Simulation summary

crystal & case & functional & remark & result \\
\hline
substitutional Ir at the Co site 4.3 Å below the Co/Si-terminated CoSi(100) surface & - & RPBE on rescaled rev-vdW-DF2 geometries & the same calculation in rev-vdW-DF2 missed its lab check on pure metals; the clean slab may be magnetic & formation energy of substitutional Ir on the Co site, referenced to solid Ir and ferromagnetic solid Co 0.18 eV \\
alpha-Al$_{2}$O$_{3}$ & O-site N neighboring Al-site Ca, charge +1, spin 1/2, about C1 symmetry, nucleus: N with 1 O at 1.42 Å, 2 Al at 1.88 to 1.90 Å and 1 Ca at 2.40 Å, part of the defect and with the most spin & HSE06 & this charge is never the stable one & smallest-magnitude principal value of the ¹⁴N hyperfine tensor -3.40 MHz; intermediate-magnitude principal value of the ¹⁴N hyperfine tensor -4.51 MHz; largest-magnitude principal value of the ¹⁴N hyperfine tensor 98.1 MHz; core-polarization correction to the ¹⁴N Fermi-contact hyperfine coupling -33.8 MHz \\
β-Si$_{3}$N$_{4}$ & H interstitial neighboring Si-site Mg, lowest-energy configuration for each charge state & HSE06 & the pair may not be bound; not checked against measurements & lowest eigenvalue of the elastic dipole tensor in charge state -3, with the Fermi level at the VBM (positive for lattice expansion) 18.1 eV; middle of the three eigenvalues of the elastic dipole P, charge state q = -3, Fermi level pinned at the VBM, P > 0 for expansion 23.4 eV; most positive principal value of the elastic dipole tensor for charge state -3, Fermi level pinned at the VBM (positive for an expansive defect) 28.0 eV \\
distorted cubic TaN(100) without adsorbates & As atom (bonded to 3 H, and to Ta of the surface) of intact adsorbed AsH3, θ = 0.65 nm⁻² & r2SCAN on r2SCAN+rVV10 geometries & the thin slab distorts; the surface is metastable, as it has a lower form; at best metastable, as a reacted form is lower & net Bader charge of the arsenic atom in the ground state 0.67 e; Bader charge on As in the core-hole state, including the charge of the hole 0.32 e; adsorbate Bader electron gain in the core-hole state (overstates charge transfer) 0.83 \\
normal spinel Al$_{2}$MgO$_{4}$ & W interstitial & DD-RSH-CAM & a lower state may be missing; the guest may have taken a host atom's site; spin-orbit coupling matters here, and is left out; less sure for a partly filled d or f shell; the host's gap may be too wide; this method missed its lab check & (+5/+4) level relative to the valence band maximum 3.08 eV; (+5/+4) level's depth below the conduction band minimum 6.16 eV \\
amorphous In-Ga-Zn oxide (In:Ga:Zn = 5:1:3) & O atom (bonded to 2 In and 1 Zn; 3.67 Å from the defect) at interstitial H (charge +1; as a hydroxyl; nearest metals Ga at 2.5 Å, In at 2.6 Å, In at 2.6 Å, In at 2.9 Å and In at 3.1 Å) & LAK on r2SCAN geometries & such values missed their lab check; a learned potential made the glass & oxygen-17 quadrupolar coupling C_Q 3.98 MHz \\
a free-standing (011) film of 8 cation layers cut from polar orthorhombic (Pca21) HfO2 & polar axis c, with 3 × (O replaced by NH) on each face per 37 Å² cell & LDA on r2SCAN+rVV10 geometries & not checked against measurements; includes the effect of the field from its faces' net charge; the bare film is only metastable; it may have no barrier to the lower form; only metastable & ΔE$_{rxn}$ of the bare slab with NH$_{3}$, evolving H$_{2}$O, per O exchanged for NH (negative if exothermic) 0.893 eV \\
cubic diamond (C) & H interstitial neighboring a C vacancy, charge -2, Cs symmetry, local vibrational mode: the 2nd highest of 2, a bend or wag of H across its bond to C & r2SCAN & may depend on the cell's size and k-points & harmonic wavenumber ν̃ 1453 cm-1; harmonic LVM frequency ω with ¹³C instead of ¹²C at one C neighbor 1.10 Å from the defect H atom 1449 cm-1 \\